Calculated properties

We ran r2SCAN meta-GGA on Sc2Hf (C2/m) and found that its magnitude of ms(Sc) with SOC is 0.19 μ_B and its net spin moment with SOC is 0.61 μB per formula unit.